- amorphous SiO2 with a methylated surface, used as a model of SiOCH, having 2.8 Si-CH3 and 1.4 OH per square nanometer, reaction O-H* + MoO2Cl2 → O-MoO2Cl* + HCl at a full inhibitor layer of trimethoxy(propyl)silane (bound by Si(nPr)(OMe)3 + H* → SiC5H13O2* + CH4O; 0.7 per nm²), surface cell area 1.45 nm²: r2SCAN+rVV10 (remark: not checked against measurements; one patch of a glass that a learned potential made; the slab may have a lower form) apparent activation energy relative to the separated reactants 0.60 eV, barrier height measured from the adsorbed state 1.18 eV, reaction energy with the products still adsorbed, referenced to the separated reactants 0.00 eV, reaction energy to the fully separated products, referenced to the separated reactants 0.37 eV
- amorphous Si3N4 with 4.3 NH2 and 4.3 NH per 100 Å² of surface, reaction [C6H4N3]* + HfCl4 → Cl* + [C6H4N3]HfCl3 at a full inhibitor layer of benzotriazole (bound by benzotriazole + NH2* → C6H4N3* + NH3; 3.4 per nm²), surface cell area 1.16 nm²: HSE06-D3(BJ)//r2SCAN+rVV10 (remark: not checked against measurements; its edge-sharing tetrahedra may be unusually reactive; one patch of a glass that a learned potential made; the slab has a lower form) apparent activation energy relative to the separated reactants 1.09 eV, barrier height measured from the adsorbed state 1.86 eV, reaction energy with the products still adsorbed, referenced to the separated reactants -0.42 eV, reaction energy to the fully separated products, referenced to the separated reactants 0.27 eV